Calculated properties

r²SCAN, for the best-conducting or the mean polarisation gives ScPdTe in F-43m, no. 216 (wavelength: 633, thickness: 10) (remark: above a zero of ε1 at 1.75 eV that is too damped to count) an energy of the lowest plasmon for the best-conducting or the mean polarisation of 13.23 eV.
r²SCAN, for the best-conducting or the mean polarisation predicts that ZnLaBa2Te2 in P-3m1, no. 164 (wavelength: 633, thickness: 10) (remark: above a zero of ε1 at 1.86 eV that is too damped to count) has an energy of the lowest plasmon for the best-conducting or the mean polarisation of 10.50 eV.
r²SCAN, for the best-conducting or the mean polarisation gives RbNi2F6 in Fd-3m an energy of the lowest plasmon for the best-conducting or the mean polarisation of 1.49 eV.
PBEsol, for the best-conducting or the mean polarisation gives Sc3LiO3N in Pm-3m, no. 221 (wavelength: 633, thickness: 10) an energy of the lowest plasmon for the best-conducting or the mean polarisation of 2.19 eV.
r²SCAN, for the best-conducting or the mean polarisation gives IrYCa4 in I4/m, no. 87 (remark: above a zero of ε1 at 0.73 eV that is too damped to count) an energy of the lowest plasmon for the best-conducting or the mean polarisation of 10.04 eV.
r²SCAN, for the best-conducting or the mean polarisation predicts that AlPdSi in F-43m, no. 216 (remark: above a zero of ε1 at 2.13 eV that is too damped to count) has an energy of the lowest plasmon for the best-conducting or the mean polarisation of 17.10 eV.
r²SCAN+rVV10, for the best-conducting or the mean polarisation predicts that ScLaTe6 in Pmmn, no. 59 (remark: above a zero of ε1 at 3.00 eV that is too damped to count) has an energy of the lowest plasmon for the best-conducting or the mean polarisation of 15.98 eV.
r²SCAN, for the best-conducting or the mean polarisation gives Li2Na3Ge3 in P6_3/mcm, no. 193 (remark: above a zero of ε1 at 0.84 eV that is too damped to count) an energy of the lowest plasmon for the best-conducting or the mean polarisation of 11.48 eV.